First-principles data

ATO-type GaPO4 with Cd and a proton was studied in r²SCAN-D4, where its binding of NH3 equals 120 kJ/mol, its binding of H2O equals 80.5 kJ/mol and its density equals 3.08 g/cm³.